Calculated properties

amorphous In-Ga-Zn oxide (In:Ga:Zn = 2:3:1), Ga atom (bonded to 4 O; 3.53 Å from the defect) at an O vacancy (charge 0; the missing O was bonded to 3 In and 1 Ga; nearest metals In at 1.7 Å, In at 2.3 Å, Ga at 2.5 Å, Ga at 2.8 Å and In at 2.8 Å) / r2SCAN meta-GGA (remark: such values missed their lab check; a learned potential made the glass) / ⁷¹Ga C_Q 16.2 MHz / EFG tensor asymmetry 0.40
a-InGaZnO (In:Ga:Zn = 1:4:1), O atom (bonded to 2 Ga and 1 Zn at 1.87 to 1.90 Å), quenched structure 5, no defects / HSE06 on r2SCAN geometries (remark: such values missed their lab check; a learned potential made the glass) / oxygen-17 quadrupolar coupling C_Q 6.91 MHz
MgZn3Se4 [P-43m], B on Zn's site, an ordered alloy / G₀W₀@r2SCAN + r2SCAN relaxation energies (remark: a charge may not be stable; the host's gap may be too narrow; not converged with the cell's size; not checked against measurements) / E(1+/1−) - E_VBM 2.92 eV
AlAs (F-43m) with Mg on 3.12% of the Al sites (6.8×10²⁰ cm⁻³), periodic array of neutral dopants, at the undoped r2SCAN lattice, no spin-orbit coupling / r2SCAN meta-GGA (remark: the same calculation in HSE06 missed its lab check) / optical effective mass of the undoped host at the same hole concentration in the rigid-band approximation 0.552 m₀ / unscreened ħω_p (undoped host, rigid bands, same hole concentration) 1.31 eV
H abstraction, Mo((CH3)3CN)2(N(CH3)2)2(ads) → Mo(CH3C(CH2)(CH3)N)((CH3)3CN)(N(CH3)2)2(ads) + H(ads), on Mo(321) with 5.4 Si atoms/nm² preadsorbed, simulation cell of 1.67 nm² in the surface plane / harmonic transition-state theory on r2SCAN+rVV10//rev-vdW-DF2 (remark: the same calculation in rev-vdW-DF2 missed its lab check on clean surfaces' barriers; may be too fast, as any rise to the separated fragments isn't counted) / decadic logarithm of the forward rate coefficient in s⁻¹ at 200 °C 7.9 / decadic logarithm of the forward rate coefficient in s⁻¹ at 300 °C 9.1 / decadic logarithm of the forward rate coefficient in s⁻¹ at 400 °C 10.0 / log10 of the fraction of gas-phase collisions with the surface that lead to reaction at 300 °C 0.0
3C-SiC [F-43m], Si-site Ag, spin-polarized, total moment 2 μB at charge state -1 and 1 μB at charge state -2 / HISS + one-dimensional multiphonon theory with HSE06 coupling (remark: the spin is unsure; from an extrapolated curve; such values missed their lab check badly, and real capture can be far faster) / σ_n(T = 300 K) for direct multiphonon capture of an electron at a defect of charge -1 5.3e-17 cm²
an extra Ge atom in silicon-rich hydrogenated amorphous silicon nitride (SiN:H) with 13% H, mean over cells' lowest sites / r2SCAN meta-GGA (remark: not checked against measurements; the glass is a bond-switching model) / E(2+/0) - E_VBM 0.06 eV
one H2 molecule on free-standing single-layer 1H-MoSe2 with one Se atom removed from the top face / rev-vdW-DF2 on r2SCAN+rVV10 geometries (remark: r2SCAN+rVV10 missed its lab check on the few such cases measured; one such state, which may not be the lowest) / dissociative chemisorption energy with respect to the gas-phase reference 0.165 eV
gas-phase reaction Mg(OMe)2 + H2O → Mg(OH)(OMe) + MeOH / ωB97M-V//PBE0-D3(BJ) (remark: not checked against measurements) / reaction free energy at 298 K and 1 bar -10 kJ mol⁻¹ / reaction free energy at 500 K and 1 bar -18 kJ mol⁻¹ / reaction free energy at 700 K and 1 bar -27 kJ mol⁻¹
the aqueous cleavage of the Si-Si bond of SiF3-SiH(SiH3)2 (a cluster model of silicon) by F⁻, 3 further explicit waters, etchant at 1 mol/L, associative path / ωB97M-V/C-PCM//B3LYP-D4 (remark: this method missed its lab check; the change with temperature is unreliable) / lg(k/s⁻¹) per bond from Eyring theory at 80 °C and c(etchant) = 1 mol/L 5.3
ordered Hf0.5Zr0.5O2 [Pc], O-site N paired with Hf-site Si, polar orthorhombic phase, Hf and Zr in alternate (001) planes, charge 0, spin 1/2, on the O site with 2 Hf and 1 Zr at a mean 2.11 Å, about C1 symmetry, nucleus: O with 1 Si at 1.72 Å, 1 Hf at 2.18 Å and 1 Zr at 2.52 Å, 2.4 Å from the atom with the most spin / HSE06 hybrid DFT (remark: this charge is never the stable one) / principal component of A(¹⁷O) with the smallest absolute value -19.4 MHz / ¹⁷O A-tensor eigenvalue of intermediate magnitude -19.9 MHz / oxygen-17 hyperfine interaction tensor eigenvalue farthest from zero -58.1 MHz / core correction A_1c to the ¹⁷O Fermi-contact hyperfine coupling 10.3 MHz
clean TiO2(110) (rutile), reaction Ti* + 4 iPrOH(g) → Ti vacancy holding 4 H + Ti(OiPr)4(g) at a top Ti atom (originally bonded to 5 O), lateral cell area of 1.15 nm² / r2SCAN+rVV10 (remark: this method missed its lab check on which materials etch; sensitive to the slab's thickness) / overall reaction energy per removed atom -1.12 eV